DFT results

Calculations on a Ge atom occupying an As lattice site (GeAs) in Ba2Ag2AsSb (P-6m2, hexagonal) (1 in 4) with rMS-RPBEl yield a substitutional energy of 1.2 eV. With r2SCAN+rVV10, we obtain for a Te atom occupying a Se lattice site (TeSe) (site 2 of 2) in 3R-gallium selenide (1 in 14) (remark: doubtful: it includes the strain energy of another functional's geometry) a substitutional energy of 0.6 eV. Calculations on a Mg atom occupying an In lattice site (MgIn) (site 2 of 4) in In4GaAlSb6 (Pmm2, orthorhombic) (1 in 8) with DFT (LDA) (remark: doubtful: it includes the strain energy of another functional's geometry) yield a substitutional energy of -0.5 eV. With MACE-MPA-0 (machine-learned potential), we obtain for a Mn atom occupying a Pd lattice site (MnPd) in L12 Pd3Sn (1 in 24) a substitutional energy of 0.5 eV. Calculations on a P atom occupying a S lattice site (PS) (next to 2 Ac, 1 La and 3 Rb) in Rb2AcLaS4 (P2/m, monoclinic) (1 in 16) with PET-OMat-S (machine-learned potential) yield a substitutional energy of 3.1 eV. Calculations on a Pt atom occupying an Ir lattice site (PtIr) in Y2IrSi (C2, monoclinic) (1 in 7) with PET-OMAD-S (machine-learned potential) yield a substitutional energy of -0.7 eV. Calculations on a Pb atom occupying a Ge lattice site (PbGe) in Ca3GeN (Pm-3m, cubic) (1 in 8) with hybrid DFT (HSE06) yield a substitutional energy of -0.3 eV. With hybrid DFT (HSE06), we obtain for a Ge atom occupying an Al lattice site (GeAl) in Sc2Cu4Ga3Al (P-4m2, tetragonal) (1 in 4) a substitutional energy of 0.2 eV.